At the r²SCAN+rVV10 level, the band of the C-C stretch of CH3 bonded to C (mixed with the rock of CH3 bonded to C; skeletal bend at C bonded to three C and N; the highest in wavenumber of 3 such; 4 modes per cell) at the reacting site after the step O-H* + Mo(NtBu)2(NMe2)2 → O-Mo(NtBu)2(NMe2)* + HNMe2 on α-cristobalite SiO2(101) slab bearing 4.9 single silanols (≡Si-OH) per square nanometer of surface (simulation cell of 1.6 nm²) (remark: such values missed their lab check in r2SCAN+rVV10; the product may have lower forms) shows a harmonic wavenumber (intensity-weighted mean) of 1231 cm-1 and a harmonic wavenumber with D in place of H of 1196 cm-1.